First-principles data

crystal, space group, system, theory, remark, result
AgAuS, #11, "neutral vacant sulfur site, relative to the pure elements, supercell of 36 atoms", MS1, doubtful: it includes the strain energy of another functional's geometry, energy of formation 1.93 eV
niobium disulfide (NbS2), #160, "two-dimensional structure, layer count 2", r2SCAN+D3(BJ), -, density of states within about 0.2 eV of the Fermi energy 0.615 states/eV per atom
LaRh2Cu4, #139, "neutral lanthanum on the rhodium site, relative to the pure elements, supercell of 28 atoms", r²SCAN, -, energy of formation 0.86 eV
Na3LiB4C4, P-6m2, -, PET-OMAD-S (machine-learned potential), doubtful: the cell and its end members may not have kept one structure, ΔH_mix relative to NaBC (P-6m2) and LiBC (P-6m2) 28.17 meV atom⁻¹